Crystal	Space group	experimental value	Theory	Remark	Result
NaSc2AsO6	R3	-	PBEsol	-	second-order elastic constant C33 194.0 GPa; second-order elastic constant C44 62.77 GPa; Poisson's ratio (Voigt–Reuss–Hill average) 0.283; polycrystalline longitudinal sound velocity 7.234 km s⁻¹; S-wave velocity of the polycrystalline material 3.979 km s⁻¹; θ_D from the mean sound velocity 587.5 K
Mg-Zr-Al compound Mg₃Zr₄Al	No. 123	-	r2SCAN	-	second-order elastic constant C33 93.80 GPa; second-order elastic constant C44 66.70 GPa; Poisson's ratio (Voigt–Reuss–Hill average) 0.337
Ti4Mo	R-3m	Ti0.8Mo0.2 (alloy, bcc (β), Im-3m): Debye temperature 305 K (calorimetric, low-temperature specific heat)	PBEsol	-	second-order elastic constant C33 229.6 GPa; second-order elastic constant C44 35.46 GPa; Poisson's ratio (Voigt–Reuss–Hill average) 0.356; polycrystalline longitudinal sound velocity 5.738 km s⁻¹; S-wave velocity of the polycrystalline material 2.713 km s⁻¹; θ_D from the mean sound velocity 359.5 K
ZnGeO₃	No. 155	-	PBEsol	-	second-order elastic constant C33 332.6 GPa; second-order elastic constant C44 68.49 GPa; Poisson's ratio (Voigt–Reuss–Hill average) 0.339; polycrystalline longitudinal sound velocity 6.856 km s⁻¹; S-wave velocity of the polycrystalline material 3.387 km s⁻¹; θ_D from the mean sound velocity 528.5 K
CS₂	No. 136	-	optB88-vdW	-	second-order elastic constant C33 10.69 GPa; second-order elastic constant C44 3.53 GPa; Poisson's ratio (Voigt–Reuss–Hill average) 0.382
Mg₂ZrPbO₆ (magnesium zirconium lead oxide)	No. 146	-	r2SCAN	-	second-order elastic constant C33 222.2 GPa; second-order elastic constant C44 80.52 GPa; Poisson's ratio (Voigt–Reuss–Hill average) 0.273; polycrystalline longitudinal sound velocity 6.394 km s⁻¹; S-wave velocity of the polycrystalline material 3.573 km s⁻¹; θ_D from the mean sound velocity 520.8 K
Hf-Co-Au compound Hf₂Co₂Au	No. 127	-	PBEsol	-	second-order elastic constant C33 217.2 GPa; second-order elastic constant C44 81.39 GPa; Poisson's ratio (Voigt–Reuss–Hill average) 0.340; polycrystalline longitudinal sound velocity 4.274 km s⁻¹; S-wave velocity of the polycrystalline material 2.103 km s⁻¹; θ_D from the mean sound velocity 282.9 K
La-Ni-Ga compound LaNiGa₅	No. 123	-	r2SCAN	-	second-order elastic constant C33 159.6 GPa; second-order elastic constant C44 36.67 GPa; Poisson's ratio (Voigt–Reuss–Hill average) 0.251; polycrystalline longitudinal sound velocity 4.566 km s⁻¹; S-wave velocity of the polycrystalline material 2.634 km s⁻¹; θ_D from the mean sound velocity 327.9 K
Pd₅Cu₂Sb (palladium copper antimonide)	No. 139	-	PBEsol	-	second-order elastic constant C33 209.0 GPa; second-order elastic constant C44 83.58 GPa; Poisson's ratio (Voigt–Reuss–Hill average) 0.366; polycrystalline longitudinal sound velocity 4.746 km s⁻¹; S-wave velocity of the polycrystalline material 2.179 km s⁻¹; θ_D from the mean sound velocity 300.7 K
Sc4Ag2PdAl	R-3m	-	PBEsol	-	second-order elastic constant C33 175.6 GPa; second-order elastic constant C44 33.22 GPa; Poisson's ratio (Voigt–Reuss–Hill average) 0.335; polycrystalline longitudinal sound velocity 4.960 km s⁻¹; S-wave velocity of the polycrystalline material 2.472 km s⁻¹; θ_D from the mean sound velocity 310.6 K
TiOF2	P4/mmm	-	r2SCAN	doubtful: two programs disagree under PBEsol	second-order elastic constant C33 535.7 GPa
BaAuZn2Pb	I4mm	-	PBEsol	-	second-order elastic constant C33 79.12 GPa; second-order elastic constant C44 21.28 GPa; Poisson's ratio (Voigt–Reuss–Hill average) 0.334; polycrystalline longitudinal sound velocity 3.036 km s⁻¹; S-wave velocity of the polycrystalline material 1.515 km s⁻¹; θ_D from the mean sound velocity 174.8 K